When AuPdO2 (space group P63/mmc) is calculated with rVV10, the density of states N(E) averaged over approximately E_F ± 0.4 eV is 0.598 states/eV per atom.
We ran GGA-PBEsol on barium monosilicide (space group Pnma) and found that its density of states N(E) averaged over approximately E_F ± 0.4 eV is 0.462 states/eV per atom.
We ran r2SCAN+rVV10 on neutral vanadium on the Se site (site 1 of 3) in VMo3Se3Te5 (space group P3m1) (36 atoms/cell) (remark: doubtful) and found that its density of states N(E) averaged over approximately E_F ± 0.4 eV is 0.182 states/eV per atom, its DOS spin polarization near E_F is -8.27 %, its total spin magnetic moment of the cell is 2.001 Bohr magnetons and its maximum site-projected spin moment is 2.191 Bohr magnetons.
We ran GGA-PBEsol on a Cd atom occupying an In lattice site (CdIn) in InTi3 (space group Pm-3n) (site fraction 1/8) and found that its density of states N(E) averaged over approximately E_F ± 0.4 eV is 1.359 states/eV per atom.